crystal  space group  case  theory  result
SnCa2Ge3O9  P-1  -  r²SCAN  density ρ 4.34 g/cm3; E_hull (compound itself excluded from the hull) 35 meV atom⁻¹; E_coh 5.20 eV atom⁻¹
HgAg2SiS4  Pc  -  r²SCAN  density ρ 5.30 g/cm3; E_hull (compound itself excluded from the hull) -12 meV atom⁻¹; E_coh 3.26 eV atom⁻¹
Al8Pt4LiK  R-3m  -  r²SCAN  Wulff-shape surface energy Σγ_hkl A_hkl/ΣA_hkl 0.79 J/m²; largest {hkl} Wulff area fraction 52 %; Wulff shape flatness 2.42; elongation of the equilibrium crystal shape 1; degree of sphericity of the equilibrium crystal habit 0.81; nanoparticle formation energy (size 5 nm) -0.707 eV atom⁻¹
Ca2TaSbO7  Imma  ion: O, by: vacancy, directions: 1  r2SCAN (on a learned potential's structures, which DFT didn't relax again where its forces were small, with any size correction from that potential's own relaxations)  activation energy for oxygen migration by the vacancy mechanism along the most favourable path 3.39 eV